First-principles data

wurtzite aluminum nitride, substitutional zinc impurity at the aluminum site (ZnAl), charge +1, spin 1, about Cs symmetry, nucleus: Al with 4 N at 1.87 to 1.91 Å, 1.91 Å from the atom with the most spin, mean of 3 alike by DD-PBE0 on HSE06 geometries -> ²⁷Al quadrupolar coupling constant 4.76 MHz, ∫(ρ↑ − ρ↓) dV over the atom's Voronoi cell -0.002 electrons